{"compound": "InSiTe3", "system": "nanosheet", "method": "r2SCAN", "lattice constant a [Å]": 7.111, "height between the outermost atoms [Å]": 3.782}
{"compound": "WCr", "space_group": "P4/nmm, no. 129", "system": "(001) face, 18.0 Å thick film", "method": "LDA", "work function [eV]": 4.57}
{"compound": "CuTiGe", "space_group": "I4/mmm, no. 139", "system": "(100) face, 10.8 Å thick film", "method": "LDA", "work function [eV]": 4.51}
{"compound": "AgCd2GaS4", "space_group": "Pmn21", "system": "Bi substituting for S (site 3 of 3), 1 in 16", "method": "r2SCAN", "net spin moment of the cell [μB]": 1}
{"compound": "Gd2Ti2O7", "space_group": "Fd-3m", "system": "Zr substituting for Gd, 1 in 8", "method": "PBEsol", "substitution energy [eV]": 1.25}
{"compound": "TiTa2NbC4", "space_group": "P4mm, no. 99", "method": "BEEF-vdW", "density of states within about 0.2 eV of the Fermi level [states/eV per atom]": 0.344}
{"compound": "MgTi", "space_group": "P4/nmm", "system": "(101) surface, 8.2 Å film", "method": "r2SCAN", "calculated band gap [eV]": 0.00}
{"compound": "Al6N5P", "space_group": "R3, no. 146", "method": "TASK", "median energy of the optical transitions [eV]": 8.954}